First-principles data

Ir15Bi12Sb5S16 [R3]; Meep, on r²SCAN+rVV10 with the gap of HSE06; polarization extinction ratio (PER) of the wire grid at 248 nm 37.7 dB; wire-grid polarizer transmittance at 248 nm 44 %